First-principles data

BaCaGe4O10 [P1] was studied in HISS (remark: doubtful: it includes the strain energy of another functional's geometry), where its energy of mixing from CaGe2O5 and BaGe2O5 in the P-1 structure equals 9.773 meV/atom.